We ran PBEsol on HSE06 geometries on Sn on C's site next to a vacancy of C in C in Fd-3m (charge 0, spin 1, about D3d symmetry, nucleus: C with 4 C at 1.54 to 1.55 Å, 2.41 Å from the atom with the most spin, mean of 6 alike) and found that its ¹³C isotropic hyperfine parameter a<sub>iso</sub> is 5.74 MHz, its ¹³C anisotropic hyperfine parameter b (A∥ = a + 2b) is 1.19 MHz and its site spin magnetisation (Voronoi-cell integration) is 0.017 electrons. We ran DFT-HSE06 on a rhodium interstitial defect (Rh<sub>i</sub>) in 4H-SiC in P6<sub>3</sub>mc (4H polytype, charge 0, spin 1/2, about C1 symmetry, nucleus: C with 3 Si at 1.77 to 1.97 Å and 1 Rh at 1.96 Å, with the most spin) and found that its ¹³C isotropic hyperfine parameter a<sub>iso</sub> is 55.8 MHz, its ¹³C anisotropic hyperfine parameter b (A∥ = a + 2b) is 39.2 MHz, its site spin magnetisation (Voronoi-cell integration) is 0.416 electrons, its net s-electron spin within the atom's projector augmented-wave sphere is 0.015 electrons and its spin-up minus spin-down p occupation in the atom's PAW sphere is 0.218 electrons.